{"formula": "cubic BN", "sg": "F-43m, #216", "case": "vacancy–C complex (VB–CB), charge -1, spin 1/2, about Cs symmetry, nucleus: N with 4 B at 1.56 to 1.59 Å, 2.44 Å from the atom with the most spin, mean of 2 alike", "xc": "r2SCAN on HSE06 geometries", "remark": "in a test radical the isotropic part was over 25% off the all-electron value", "isotropic ¹⁴N hfcc [MHz]": 8.40, "nitrogen-14 anisotropic hyperfine parameter (A∥ − a)/2 [MHz]": 2.57}
{"formula": "hafnon (HfSiO4)", "case": "N–N complex (NO–NO), charge +1, spin 1/2, about C1 symmetry, nucleus: N with 1 N at 1.37 Å, 1 Si at 1.76 Å and 2 Hf at 2.25 to 2.39 Å, part of the defect, 1.37 Å from the atom with the most spin", "xc": "PBEsol on HSE06 geometries", "remark": "a lower, rearranged state exists", "isotropic ¹⁴N hfcc [MHz]": 10.4, "nitrogen-14 anisotropic hyperfine parameter (A∥ − a)/2 [MHz]": 12.7, "¹⁴N nuclear quadrupole coupling constant [MHz]": 3.92, "net spin within the atom's Voronoi cell [electrons]": 0.252}
{"formula": "wurtzite AlN", "sg": "P63mc", "case": "Ag on Al's site, charge +1, spin 3/2, about C3v symmetry, nucleus: N with 4 Al at 1.87 to 1.90 Å, 4.8 Å from the atom with the most spin, mean of 6 alike", "xc": "PBEsol on HSE06 geometries", "isotropic ¹⁴N hfcc [MHz]": 0.59, "nitrogen-14 anisotropic hyperfine parameter (A∥ − a)/2 [MHz]": 0.78, "¹⁴N nuclear quadrupole coupling constant [MHz]": -0.08, "net spin within the atom's Voronoi cell [electrons]": 0.043}
{"formula": "wurtzite GaN", "case": "Zn–Mg complex (ZnGa–MgGa), charge 0, spin 1, about Cs symmetry, nucleus: N with 2 Ga at 1.92 Å, 1 Zn at 2.08 Å and 1 Mg at 2.09 Å, with the most spin", "xc": "DD-PBE0 on HSE06 geometries", "remark": "probably depends on the cell's size", "isotropic ¹⁴N hfcc [MHz]": 8.44, "nitrogen-14 anisotropic hyperfine parameter (A∥ − a)/2 [MHz]": 13.3, "¹⁴N nuclear quadrupole coupling constant [MHz]": 3.77, "net spin within the atom's Voronoi cell [electrons]": 0.593}
{"formula": "β-Si3N4", "sg": "P63/m", "case": "Al on Si's site next to Ti on Si's site, charge 0, spin 1/2, about C1 symmetry, nucleus: N with 3 Si at 1.74 to 1.76 Å, 2.8 Å from the atom with the most spin", "xc": "DD-PBE0 on HSE06 geometries", "isotropic ¹⁴N hfcc [MHz]": 7.91, "nitrogen-14 anisotropic hyperfine parameter (A∥ − a)/2 [MHz]": 6.72, "¹⁴N nuclear quadrupole coupling constant [MHz]": -1.20, "net spin within the atom's Voronoi cell [electrons]": 0.118}
{"formula": "ferroelectric orthorhombic HfO2", "case": "N–F complex (NO–FO), charge -1, spin 1/2, on the O site with 3 Hf at a mean 2.10 Å and the O site with 4 Hf at a mean 2.18 Å, about C1 symmetry, nucleus: N with 4 Hf at 2.09 to 2.20 Å, part of the defect, 4.64 Å from the atom with the most spin", "xc": "PBEsol on HSE06 geometries", "remark": "this charge is never the stable one; the electron may be partly the host's own", "isotropic ¹⁴N hfcc [MHz]": -0.04, "nitrogen-14 anisotropic hyperfine parameter (A∥ − a)/2 [MHz]": 0.03, "¹⁴N nuclear quadrupole coupling constant [MHz]": 0.65, "net spin within the atom's Voronoi cell [electrons]": 0.000}
{"formula": "4H-SiC", "case": "Si–N complex (SiC–NC), 4H polytype, charge 0, spin 1/2, on the hexagonal site of C and the quasi-cubic site of C, about Cs symmetry, nucleus: N with 4 Si at 1.88 to 1.91 Å, part of the defect, 1.91 Å from the atom with the most spin", "xc": "DD-PBE0 on HSE06 geometries", "remark": "this charge is never the stable one", "isotropic ¹⁴N hfcc [MHz]": 85.1, "nitrogen-14 anisotropic hyperfine parameter (A∥ − a)/2 [MHz]": 0.76, "¹⁴N nuclear quadrupole coupling constant [MHz]": -0.87, "net spin within the atom's Voronoi cell [electrons]": 0.058}
{"formula": "wurtzite ZnO", "sg": "P63mc", "case": "N on O's site next to Na on Zn's site, charge +2, spin 1, about C1 symmetry, nucleus: N with 1 O at 1.25 Å, 2 Zn at 2.08 to 2.10 Å and 1 Na at 2.77 Å, part of the defect and with the most spin", "xc": "HSE06 hybrid DFT", "isotropic ¹⁴N hfcc [MHz]": 19.3, "nitrogen-14 anisotropic hyperfine parameter (A∥ − a)/2 [MHz]": -16.8, "¹⁴N nuclear quadrupole coupling constant [MHz]": 1.91, "asymmetry parameter η": 0.44, "net spin within the atom's Voronoi cell [electrons]": 1.163, "s-orbital spin population in the atom's PAW sphere [electrons]": 0.028}
{"formula": "cassiterite (SnO2)", "case": "N–N complex (NO–NO), charge +1, spin 1/2, about C1 symmetry, nucleus: N with 1 N at 1.42 Å and 2 Sn at 2.09 to 2.13 Å, part of the defect and with the most spin", "xc": "DD-PBE0 on HSE06 geometries", "remark": "this charge is never the stable one", "isotropic ¹⁴N hfcc [MHz]": 33.5, "nitrogen-14 anisotropic hyperfine parameter (A∥ − a)/2 [MHz]": 34.1, "¹⁴N nuclear quadrupole coupling constant [MHz]": -4.32, "net spin within the atom's Voronoi cell [electrons]": 0.670}
{"formula": "cubic MgO", "sg": "Fm-3m, #225", "case": "Na–N complex (NaMg–NO), charge -1, spin 1/2, about C4v symmetry, nucleus: N with 5 Mg at 2.10 to 2.12 Å and 1 Na at 2.21 Å, part of the defect and with the most spin", "xc": "PBEsol on HSE06 geometries", "isotropic ¹⁴N hfcc [MHz]": 13.7, "nitrogen-14 anisotropic hyperfine parameter (A∥ − a)/2 [MHz]": 34.1, "¹⁴N nuclear quadrupole coupling constant [MHz]": 6.15, "net spin within the atom's Voronoi cell [electrons]": 0.749}
{"formula": "anatase (TiO2)", "case": "N–N complex (NO–NO), charge +1, spin 1/2, about Cs symmetry, nucleus: N with 1 N at 1.31 Å and 2 Ti at 1.90 to 1.93 Å, part of the defect, 1.31 Å from the atom with the most spin", "xc": "r2SCAN on HSE06 geometries", "remark": "this charge is never the stable one; in a test radical the isotropic part was over 25% off the all-electron value", "isotropic ¹⁴N hfcc [MHz]": 18.2, "nitrogen-14 anisotropic hyperfine parameter (A∥ − a)/2 [MHz]": 15.6}
{"formula": "cubic Y2O3", "case": "vacancy–N complex (VY–NO), charge -1, spin 1/2, on the Y site with 6 O at a mean 2.28 Å, about C1 symmetry, nucleus: N with 1 O at 1.38 Å and 2 Y at 2.41 to 2.55 Å, part of the defect and with the most spin", "xc": "DD-PBE0 on HSE06 geometries", "remark": "this charge is never the stable one", "isotropic ¹⁴N hfcc [MHz]": 30.3, "nitrogen-14 anisotropic hyperfine parameter (A∥ − a)/2 [MHz]": 35.6, "¹⁴N nuclear quadrupole coupling constant [MHz]": -7.04, "net spin within the atom's Voronoi cell [electrons]": 0.734}
{"formula": "sinoite (Si2N2O)", "case": "P–P complex (PSi–PSi), charge -1, spin 1/2, about C1 symmetry, nucleus: N with 2 Si at 1.71 to 1.74 Å and 1 P at 1.73 Å, 1.73 Å from the atom with the most spin", "xc": "HSE06 hybrid DFT", "remark": "this charge is never the stable one", "isotropic ¹⁴N hfcc [MHz]": 1.86, "nitrogen-14 anisotropic hyperfine parameter (A∥ − a)/2 [MHz]": 3.17, "¹⁴N nuclear quadrupole coupling constant [MHz]": -2.58, "asymmetry parameter η": 0.51, "net spin within the atom's Voronoi cell [electrons]": 0.070, "s-orbital spin population in the atom's PAW sphere [electrons]": 0.001}